Simulation summary

| crystal | space group | system | theory | remark | result |
|---|---|---|---|---|---|
| Al3Ru8Ti5 | P2/m, no. 10 | Zn replacing Al (site 2 of 2), 1-in-6 replacement | r²SCAN | - | density of electronic states g(E) within roughly 0.4 eV on either side of the Fermi level 0.433 states/eV per atom |
| Sr2PdCuAs2 | P-6m2 | La substituting for Sr, 1 in 8 | HISS | doubtful | density of electronic states g(E) within roughly 0.4 eV on either side of the Fermi level 0.113 states/eV per atom |
| La8Ge5Sb | I-4, no. 82 | neutral missing La atom (3-fold site), calculated in a cell of 28 atoms | r²SCAN | doubtful | density of electronic states g(E) within roughly 0.4 eV on either side of the Fermi level 0.484 states/eV per atom |
| CuBa2O3 | Immm, no. 71 | Pt replacing Cu, 1-in-5 replacement | HSE06 | - | density of electronic states g(E) within roughly 0.4 eV on either side of the Fermi level 0.044 states/eV per atom |
| PbCoRuO6 | P312, no. 149 | - | HSE06 | - | density of electronic states g(E) within roughly 0.4 eV on either side of the Fermi level 0.169 states/eV per atom; DOS spin polarization near EF 48.24 %; max. atomic spin moment ms 1.049 μ_B |
| NbTa2Hf3C6 | P-1, no. 2 | B replacing C (next to 3 Hf, 2 Nb and 1 Ta), 1-in-12 replacement | OFR2 | - | density of electronic states g(E) within roughly 0.4 eV on either side of the Fermi level 0.275 states/eV per atom |
| Ir2Y5Sb | I4/mcm, no. 140 | La replacing Y (3-fold site), doped with 5% lanthanum | v2-sregTM | - | density of electronic states g(E) within roughly 0.4 eV on either side of the Fermi level 0.875 states/eV per atom |
| InPdCa2 | P4/mmm, no. 123 | neutral H interstitial defect, calculated in a cell of 32 atoms | HSE06 | - | density of electronic states g(E) within roughly 0.4 eV on either side of the Fermi level 0.418 states/eV per atom |